{"compound": "O-covered RuAl(110) at a coverage of 4.0 O atoms/nm², starting from the clean surface", "system": "A = 1.00 nm² per surface cell", "method": "RPBE//r2SCAN+rVV10", "remark": "a rebuilt layer, which a real surface needn't reach; r2SCAN+rVV10 missed its lab check on level shifts; r2SCAN+rVV10's magnetism here may be an artefact", "φ [eV]": 4.46, "ΔΦ relative to the unmodified surface [eV]": -0.12}